Simulation summary

KBiSTe (R3m) was studied in LDA, where its second-order elastic constant C33 equals 52.88 GPa, its second-order elastic constant C44 equals 23.89 GPa, its Poisson's ratio νH in the Hill approximation equals 0.260, its polycrystalline longitudinal elastic wave velocity vl equals 3.384 km s⁻¹, its transverse acoustic velocity vT in polycrystalline form equals 1.929 km s⁻¹ and its Debye temperature from elastic constants equals 205.2 K.
Within r2SCAN+D3(BJ), As₂Se₃ (P3̄m1, trigonal) (at 1 GPa) (remark: without LO-TO splitting) is found to have a highest optical phonon frequency at Γ of 265 1/cm.